compound & space group & system & theory & average DOS within approximately ±0.4 eV of the Fermi level [states/eV per atom] \\
\hline
diplatinum silicide (Pt2Si) & P31m, no. 157 & point defect Li_Si (9-fold site), on 1 of 9 sublattice sites & DFT-r2SCAN & 0.300 \\